Computed values

Task: estimate the a photodiode's simulation (drift-diffusion, with HSE06's gap and AMSET on r2SCAN's bands) result for rutile HfO2 in P42/mnm (wavelength: 213, thickness: 1200, diameter: 40, bias: 3, gap: HSE06, bands: semilocal).
Answer: photodiode cut-off frequency 4.50 GHz, quantum efficiency η at λ = 213 nm 2 %, bandwidth × quantum efficiency 0.09 GHz and saturation photocurrent per unit area 2719.2 A/cm²

Task: estimate the a photodiode's simulation (drift-diffusion from r2SCAN and HSE06, with an input set by hand) result for Al32O47 in C2 (wavelength: 193, thickness: 2000, diameter: 50, bias: 3, gap: HSE06, bands: semilocal, electron mobility: 219, hole mobility: 1.7) (remark: with an input set by hand).
Answer: photodiode cut-off frequency 10.99 GHz, quantum efficiency η at λ = 193 nm 100 %, bandwidth × quantum efficiency 10.99 GHz and saturation photocurrent per unit area 793.9 A/cm²

Q: What does a photodiode's simulation (drift-diffusion, with G0W0's gap and AMSET on r2SCAN's bands) give for Rb2Sn2O3 in R-3m (wavelength: 580, thickness: 600, diameter: 10, bias: 0.5, gap: G0W0, bands: semilocal) (remark: for evenly absorbed light, since the calculation absorbs none)?
A: The photodiode cut-off frequency is 21.65 GHz and the saturation photocurrent per unit area is 5313.2 A/cm².

Task: estimate the a photodiode's simulation (drift-diffusion, with HSE06's gap and carriers and r2SCAN's spectrum) result for CdZn2Ge3As2P4 in I-42d (wavelength: 670, thickness: 2000, diameter: 20, bias: 3, gap: HSE06, bands: hse06).
Answer: photodiode cut-off frequency 34.72 GHz, quantum efficiency η at λ = 670 nm 99 %, bandwidth × quantum efficiency 34.47 GHz and saturation photocurrent per unit area 4888.8 A/cm²

Task: estimate the a photodiode's simulation (drift-diffusion from r2SCAN and HSE06, with an input set by hand) result for In2Ga2AsP3 in C2 (wavelength: 670, thickness: 2000, diameter: 20, bias: 3, gap: HSE06, bands: semilocal, shift: 0.12) (remark: with an input set by hand).
Answer: photodiode cut-off frequency 28.99 GHz, quantum efficiency η at λ = 670 nm 95 %, bandwidth × quantum efficiency 27.58 GHz and saturation photocurrent per unit area 4761.8 A/cm²

Task: estimate the a photodiode's simulation (drift-diffusion, with HSE06's gap and AMSET on r2SCAN's bands) result for chalcopyrite LiInTe2 in I-42d (wavelength: 470, thickness: 400, diameter: 20, bias: 0.8, gap: HSE06, bands: semilocal).
Answer: photodiode cut-off frequency 32.59 GHz, quantum efficiency η at λ = 470 nm 99 %, bandwidth × quantum efficiency 32.33 GHz and saturation photocurrent per unit area 5254.8 A/cm²

Task: estimate the a photodiode's simulation (drift-diffusion, with HSE06's gap and carriers and r2SCAN's spectrum) result for Mg2SnGeSb4 in I-4 (wavelength: 850, thickness: 1000, diameter: 20, bias: 1, gap: HSE06, bands: hse06).
Answer: photodiode cut-off frequency 42.21 GHz, quantum efficiency η at λ = 850 nm 100 %, bandwidth × quantum efficiency 42.20 GHz and saturation photocurrent per unit area 2802.4 A/cm²

Q: What does a photodiode's simulation (drift-diffusion, with HSE06's gap and AMSET on r2SCAN's bands) give for Li2Cd(CN2)2 in P-3m1 (wavelength: 248, thickness: 2000, diameter: 50, bias: 3, gap: HSE06, bands: semilocal)?
A: The photodiode cut-off frequency is 1.49 GHz, the quantum efficiency η at λ = 248 nm is 100 %, the bandwidth × quantum efficiency is 1.49 GHz and the saturation photocurrent per unit area is 106.2 A/cm².

Task: estimate the a photodiode's simulation (drift-diffusion, with HSE06's gap and AMSET on r2SCAN's bands) result for SbAsSe3 in P2_1/c (wavelength: 430, thickness: 500, diameter: 20, bias: 1.2, gap: HSE06, bands: semilocal).
Answer: photodiode cut-off frequency 14.21 GHz, quantum efficiency η at λ = 430 nm 100 %, bandwidth × quantum efficiency 14.21 GHz and saturation photocurrent per unit area 2088.2 A/cm²

Q: What does a photodiode's simulation (drift-diffusion, with HSE06's gap and AMSET on r2SCAN's bands) give for ordered Ba0.8Sr0.2O in I4/mmm (wavelength: 248, thickness: 2000, diameter: 80, bias: 5, gap: HSE06, bands: semilocal)?
A: The photodiode cut-off frequency is 1.55 GHz, the quantum efficiency η at λ = 248 nm is 100 %, the bandwidth × quantum efficiency is 1.55 GHz and the saturation photocurrent per unit area is 502.1 A/cm².

Task: estimate the a photodiode's simulation (drift-diffusion, with HSE06's gap and AMSET on r2SCAN's bands) result for MgIn2Te2Se2 in C2 (wavelength: 430, thickness: 400, diameter: 20, bias: 0.8, gap: HSE06, bands: semilocal).
Answer: photodiode cut-off frequency 37.64 GHz, quantum efficiency η at λ = 430 nm 100 %, bandwidth × quantum efficiency 37.64 GHz and saturation photocurrent per unit area 5415.5 A/cm²

Q: What does a photodiode's simulation (drift-diffusion from r2SCAN+rVV10 and HSE06, with an input set by hand) give for SnGeSeS in P21/m (wavelength: 670, thickness: 2500, diameter: 30, bias: 5, gap: HSE06, bands: semilocal, shift: 0.36) (remark: with an input set by hand)?
A: The photodiode cut-off frequency is 5.27 GHz, the quantum efficiency η at λ = 670 nm is 75 %, the bandwidth × quantum efficiency is 3.94 GHz and the saturation photocurrent per unit area is 1739.6 A/cm².

Task: estimate the a photodiode's simulation (drift-diffusion, with HSE06's gap and AMSET on r2SCAN's bands) result for ZnSnSe3 in C222_1 (wavelength: 470, thickness: 400, diameter: 20, bias: 0.8, gap: HSE06, bands: semilocal).
Answer: photodiode cut-off frequency 35.62 GHz, quantum efficiency η at λ = 470 nm 100 %, bandwidth × quantum efficiency 35.59 GHz and saturation photocurrent per unit area 5740.1 A/cm²

Task: estimate the a photodiode's simulation (drift-diffusion, with HSE06's gap and AMSET on r2SCAN's bands) result for Li2CuSb in F-43m (wavelength: 650, thickness: 1000, diameter: 30, bias: 2, gap: HSE06, bands: semilocal).
Answer: photodiode cut-off frequency 17.13 GHz, quantum efficiency η at λ = 650 nm 100 %, bandwidth × quantum efficiency 17.13 GHz and saturation photocurrent per unit area 2161.9 A/cm²

Task: estimate the a photodiode's simulation (drift-diffusion, with HSE06's gap and AMSET on r2SCAN's bands) result for ZnBeO2 in P4_12_12 (wavelength: 193, thickness: 1200, diameter: 40, bias: 3, gap: HSE06, bands: semilocal).
Answer: photodiode cut-off frequency 18.72 GHz, quantum efficiency η at λ = 193 nm 100 %, bandwidth × quantum efficiency 18.72 GHz and saturation photocurrent per unit area 1849.3 A/cm²

Task: estimate the a photodiode's simulation (drift-diffusion, with HSE06's gap and AMSET on r2SCAN's bands) result for Ba4P6N12S in I-43m (wavelength: 248, thickness: 2000, diameter: 50, bias: 3, gap: HSE06, bands: semilocal).
Answer: photodiode cut-off frequency 0.82 GHz, quantum efficiency η at λ = 248 nm 3 %, bandwidth × quantum efficiency 0.03 GHz and saturation photocurrent per unit area 149.3 A/cm²